Calculated properties

orthorhombic TiCoNiZn in F222, #22 by LDA (remark: doubtful: the average over energy may be far from the value at the Fermi level itself, and can even change the other way) -> density of states within about 0.4 eV of the Fermi energy 0.535 states/eV per atom